Calculated properties

compound; symmetry; case; theory; calculated electronic gap between occupied and empty levels [eV]
Al4TeSe2S; P3m1, No. 156; Sn-for-Al substitution (SnAl) (site 4 of 4), (0001) biaxial strain ε∥ = +0.75% (ordered-cell indexing), 25% Sn; LDA; 0.000
willemite-II Si3N4; I-43d; In substituting for Si, 1 in 12; B3LYP; 0.000